Simulation summary

Calculations on a defect pair of O substituting for N and Sc substituting for Al in w-AlN (ground-state structure at each charge state q) with HSE06 (remark: not checked against measurements) yield a relaxation volume (charge +1, Fermi level at the valence band top) of 5.5 Å³, a relaxation volume (charge +1, Fermi level at the conduction band bottom) of 12.5 Å³, a slope of the formation energy with tensile biaxial strain in the (001) plane (charge +1, Fermi level at the valence band top) of -69 meV/%, a slope of the formation energy with tensile strain under uniaxial stress along [100] (charge +1, Fermi level at the valence band top, minimum over orientations) of -34 meV/% and a slope of the formation energy with tensile strain under uniaxial stress along [100] (charge +1, Fermi level at the valence band top, maximum over orientations) of -5 meV/%.